DFT results

| crystal | space group | method | colour CIELAB (L*) | colour CIELAB (a*) | colour CIELAB (b*) | colour CIELAB (C*) |
|---|---|---|---|---|---|---|
| Pd$_3$Se$_4$ | #227 | DFT-r2SCAN | 81 | 3 | 5 | 6 |
| LaRu$_3$Si$_2$ | #191 | DFT-r2SCAN | 74 | 3 | -1 | 4 |
| Sr$_2$Pd$_2$Sn | #15 | DFT-r2SCAN | 79 | -1 | 9 | 9 |
| Hf$_2$TiAgC | #123 | DFT-r2SCAN | 74 | -2 | -2 | 3 |
| RuRhGaSn | F-43m | DFT-r2SCAN | 79 | -11 | 12 | 17 |
| Nb$_3$Rh$_2$Pt$_3$ | #47 | DFT-r2SCAN | 84 | 0.00 | 2 | 2 |
| LaCu$_4$Ga$_8$ | #139 | DFT-r2SCAN | 88 | -2 | 3 | 3 |
| Ba2Pd2Cu15 | R-3m | DFT-r2SCAN | 79 | 3 | 2 | 4 |
| LaMgNi2 | Pnma | DFT-r2SCAN | 81 | 0.00 | 1 | 1 |
| Ti$_3$CO$_2$ | #70 | DFT-r2SCAN | 86 | -1 | 9 | 9 |
| Mo$_3$Fe | #65 | DFT-r2SCAN | 82 | 2 | 3 | 3 |
| YVMnSi2 | I-4m2 | DFT-r2SCAN | 76 | 0.00 | 5 | 5 |
| NbCo$_4$In | #216 | DFT-r2SCAN | 79 | 4 | -2 | 5 |
| LaGaSnGe | #47 | DFT-r2SCAN | 88 | 1 | 4 | 4 |
| YMg$_4$Pd | #51 | DFT-r2SCAN | 86 | -1 | 4 | 4 |
| W$_4$Cr$_3$ | #191 | DFT-r2SCAN | 81 | -1 | 0.00 | 1 |